r2SCAN + spin-orbit coupling gives Sr3Ir4Sn4 [I-43m] (DFT-r2SCAN optimised crystal structure) a G/A (ballistic) across (001) of 0.218 ×10¹⁵ S/m², a G/A (ballistic) across (110) of 0.215 ×10¹⁵ S/m² and a G/A (ballistic) across (111) of 0.210 ×10¹⁵ S/m².

r²SCAN predicts that an In atom (bonded to 5 O; 3.38 Å from the defect) at interstitial H (charge +1; as a hydroxyl; nearest metals In at 2.5 Å, Zn at 2.5 Å, Zn at 2.7 Å, Zn at 2.7 Å and In at 2.7 Å) in a-InGaZnO4 obtained at a quenching rate of 270 K ps⁻¹ (remark: such values missed their lab check, which had only other elements; a learned potential made the glass) has an indium-115 quadrupolar coupling C_Q of 371 MHz and a η_Q of 0.10.

LAK on r2SCAN geometries gives interstitial H (charge 0; as H on metal; nearest metals Zn at 1.7 Å, Ga at 2.8 Å, Ga at 2.8 Å, Zn at 3.0 Å and Zn at 3.1 Å) in amorphous multicomponent oxide with In, Ga and Zn cations in a mole ratio of 1:3:2 (remark: not checked against measurements; a learned potential made the glass; the structure isn't a minimum in HSE06; this form is never the stable one in HSE06) an overall ESR hyperfine broadening from In, Ga and H nuclei (standard deviation σ) of 18.6 mT, a residual In, Ga and H hyperfine-induced ESR width without the dominant nucleus (SD of the full spectrum about its centre) of 2.7 mT and a spin delocalization (participation ratio, fraction of the ~170-atom cell) of 0.029.

PW6B95-D3(BJ)//ωB97X-D3(BJ) predicts that the gas-phase reaction MoCl5 + SiH3NHSiH3 → Mo(N(SiH3)2)Cl4 + HCl (second reactant: a molecular model of an imide bridge; surface modeled: silicon nitride) (remark: not checked against measurements) has a ΔH_r(T = 298 K) of -25.9 kJ mol⁻¹.